Calculated properties

Formula; Symmetry; System; Theory; Remark; Result
CoSi2 (cobalt disilicide); Fm-3m; gallium in an interstitial position; DFT-PBEsol; not checked against measurements; "formation energy relative to the most stable Ga site in the extreme Co-rich limit, where a native defect has zero formation energy 1.92 eV; formation energy relative to the most stable Ga site in the extreme Si-rich limit, where a native defect has zero formation energy 1.83 eV; E_f − E_f,min for Ga sites at mid-range chemical potentials 1.70 eV"
RuAl (ruthenium aluminide); Pm-3m; substitutional gallium on the aluminum site; RPBE; not checked against measurements; "formation energy relative to the most stable Ga site in the extreme Ru-rich limit, where a native defect has zero formation energy 0.00 eV; formation energy relative to the most stable Ga site in the extreme Al-rich limit, where a native defect has zero formation energy 0.40 eV; E_f − E_f,min for Ga sites at mid-range chemical potentials 0.00 eV"
TiSi2 (titanium disilicide); Fddd; substitutional gallium on the titanium site, a < b < c; DFT-r2SCAN; not checked against measurements; "formation energy relative to the most stable Ga site in the extreme Ti-rich limit, where a native defect has zero formation energy 4.34 eV; formation energy relative to the most stable Ga site in the extreme Si-rich limit, where a native defect has zero formation energy 0.00 eV; E_f − E_f,min for Ga sites at mid-range chemical potentials 1.60 eV"
CuAl2 (copper dialuminide); I4/mcm; substitutional gallium on the aluminum site; DFT-PBEsol; not checked against measurements; "formation energy relative to the most stable Ga site in the extreme Cu-rich limit, where a native defect has zero formation energy 0.00 eV; formation energy relative to the most stable Ga site in the extreme Al-rich limit, where a native defect has zero formation energy 0.25 eV; E_f − E_f,min for Ga sites at mid-range chemical potentials 0.00 eV"